Calculated properties

LaRh6In5 (space group Cmmm), (010) surface, 20.4 Å film by r²SCAN => surface energy σ 1.35 J/m²
Nb5Ni (space group Cmmm), (100) surface, 9.1 Å thick film by PET-OMat-S (machine-learned potential) => surface energy σ 2.04 J/m²
InSnBi (space group I4mm), (100) surface, 7.2 Å thick film by r2SCAN+SOC (remark: doubtful: it includes the strain energy of another functional's geometry) => surface energy σ 0.23 J/m²
LaTi2Ga4 (space group I4/mmm), (100) surface, 3.4 Å thick film by r²SCAN => surface energy σ 1.56 J/m²
YSc2Cu (space group Cmcm), (110) surface, 8.5 Å thick film by vdW-DF2 (remark: doubtful: it includes the strain energy of another functional's geometry) => surface energy σ 1.31 J/m²
CaCo4Sn6 (space group I-42m), (001) surface, 4.6 Å thick film by GGA-PBEsol => surface energy σ 1.30 J/m²
Sc3CoIn2 (space group P4/mmm), (110) surface, 6.7 Å thick film by GGA-PBEsol => surface energy σ 1.33 J/m²
TaFeB4 (space group P6/mmm), (11-20) surface, 6.2 Å film by PBEsol+SOC (remark: doubtful: it includes the strain energy of another functional's geometry) => surface energy σ 2.96 J/m²
ScSeS (space group P-1), (100) surface, 3.7 Å thick film by r²SCAN => surface energy σ 0.58 J/m²
calcium zirconium oxide (space group Cmcm), (010) surface, 5.2 Å thick film by LDA (remark: doubtful: it includes the strain energy of another functional's geometry) => surface energy σ 1.72 J/m²
CaPt2AlGe (space group P4/nmm), (100) surface, 8.2 Å thick film by rMS-RPBEl (remark: doubtful: it includes the strain energy of another functional's geometry) => surface energy σ 1.06 J/m²
InGa4As2Sb3 (space group I-4m2), (100) surface, 4.3 Å thick film by HSE (remark: doubtful: it includes the strain energy of another functional's geometry) => surface energy σ 0.41 J/m²
Mg6RhBi2 (space group P-62m), (10-10) surface, 21.1 Å film by HSE03 (remark: doubtful: it includes the strain energy of another functional's geometry) => surface energy σ 0.44 J/m²
BaAg2GaSn (space group P4/nmm), (100) surface, 7.1 Å thick film by HSE (remark: doubtful: it includes the strain energy of another functional's geometry) => surface energy σ 0.68 J/m²
PbClBr (space group Pnma), (110) surface, 7.8 Å thick film by LDA (remark: doubtful: it includes the strain energy of another functional's geometry) => surface energy σ 0.27 J/m²
RbCdInCl6 (space group P312), (11-20) surface, 10.0 Å thick film by N12 (remark: doubtful: it includes the strain energy of another functional's geometry) => surface energy σ 0.10 J/m²